When a (100)-oriented surface of GeSb2Te4 (space group C2/m) is calculated with r2SCAN+rVV10, the E_surf is 0.31 J/m^2.
When Cs2CuO4V (space group C2/m) is calculated with r2SCAN+U, the total magnetic moment per atom is 0.00 μB per atom.
When BeMg3Se4 (space group I-42m) is calculated with r2SCAN+rVV10, the computed energy gap is 3.44 eV.
We ran r2SCAN+rVV10 on Na3O18Sb3Te2W (space group P3) and found that its density is 5.94 g/cm^3, its decomposition energy (negative if stable) is 36 meV/atom and its cohesion energy is 4.49 eV/atom.
We ran DFT (r2SCAN) on LaNb2O6 (space group Pnma) (remark: the magnetic order is undecided) and found that its total magnetic moment per atom is 0.00 μB per atom.
When InSeTe (space group P21/c) is calculated with r2SCAN+rVV10, the volume per atom is 30.7 Å^3/atom.
When C6FSr (space group P63/mmc) is calculated with DFT (r2SCAN), the E_f is -0.81 eV/atom.
We ran DFT (r2SCAN) on a (132)-oriented surface of AsCd2InS2 (space group Imm2) and found that its E_surf is 0.49 J/m^2.
We ran HSEsol on GaInTe2 (space group P63mc) and found that its volume per atom is 32.8 Å^3/atom.
When Mn6O12Te (space group R-3) (temperature: 300) is calculated with hybrid DFT (HSE06) (remark: without scattering by spins), the phonon thermal conductivity in the direction of highest conductivity at 300 K from HSE06 Boltzmann transport calculations is 4.95 W/(m·K), the direction-averaged LTC in the isotopically pure limit at 300 K (phonon BTE at the HSE06 level) is 4.18 W/(m·K), the BTE-calculated a-axis lattice thermal conductivity κL at T = 300 K at the HSE06 level is 4.95 W/(m·K), the κ_lat along the b axis at 300 K from the phonon Boltzmann equation in HSE06 is 4.95 W/(m·K) and the c-axis lattice thermal conductivity at 300 K from the Boltzmann transport equation with HSE06 is 2.61 W/(m·K).
When Hg2Se4Si (space group Pc) is calculated with r2SCAN+rVV10, the density is 6.82 g/cm^3, the decomposition energy (negative if stable) is -10 meV/atom and the cohesion energy is 2.82 eV/atom.
We ran DFT (r2SCAN) on BaLa3O13SbSi3 (space group P21) and found that its incompressibility is 78 GPa.
When SnGeTe2 (space group R3m) is calculated with DFT (r2SCAN), the volume per atom is 32.9 Å^3/atom.
When AsGa (space group Pnnm) is calculated with r2SCAN+rVV10, the density is 5.12 g/cm^3 and the cohesion energy is 3.39 eV/atom. When AsGa (zincblende, F-43m) is measured, the density is 5.3 g/cm³ (300 K) and the cohesive energy is 155 kcal/mol.
We ran DFT (r2SCAN) on alpha-SiZr (space group Pnma) and found that its modulus of rigidity is 99 GPa and its modulus of elasticity is 243 GPa.
When I2OSr2 (space group Ibam) is calculated with DFT (r2SCAN), the electron DOS mass is 0.54 m₀, the DOS effective mass md* for holes is 3.55 m₀, the minimum energy separation to the next conduction band for states near the CBM is 1.10 eV, the smallest principal value of the conduction-band effective mass tensor is 0.43 m₀, the electron effective mass in the heaviest direction is 0.88 m₀ and the energy separation between the CBM and the opposite-spin conduction band edge is 0.00 eV.
We ran r2SCAN+D3 on S8SeTa3 (space group P21/m) and found that its computed energy gap is 0.00 eV.
We ran DFT (r2SCAN) on LiNb13O33 (space group C2/m) and found that its high-frequency dielectric constant ε∞ (r2SCAN) is 4.88.
We ran DFT (r2SCAN) on BeNi2 (space group I4/mmm) and found that its volume per atom is 9.2 Å^3/atom.
When DySe2Tl (space group R-3m) is calculated with HSE06 with spin-orbit coupling where it matters (remark: without spin-orbit coupling), the effective mass of electrons is 0.66 m₀.
We ran G0W0 from r2SCAN on Mg2O4Sn (space group P4122) (start: r²SCAN, carriers: electrons) and found that its G0W0 electron effective mass along the lightest direction is 0.34 m₀, its G₀W₀ conduction-band effective mass in the heavy-mass direction is 0.34 m₀, its assured DOS mass md* for electrons from G₀W₀ is 0.33 m₀, its electron complexity factor (G0W0) is 1 and its assured electron complexity factor (G0W0) is 1.
We ran r2SCAN+U on Mo3O14V2 (space group Pmn21) (remark: without LO-TO splitting) and found that its highest optical phonon frequency at Γ is 1016 cm-1.
When OSi3Y (space group P-3m1) (temperature: 300) is calculated with Boltzmann equation in r2SCAN, the average frequency-normalised phonon broadening at 300 K at the r2SCAN level is 0.8 % and the ratio of coherence conductivity κc to total lattice thermal conductivity κL at 300 K (BTE with the r2SCAN functional) is 1.48 %.
We ran DFT (r2SCAN) on B2GeO6Sr (space group R-3) (remark: without LO-TO splitting) and found that its highest optical phonon frequency at Γ is 1246 cm-1.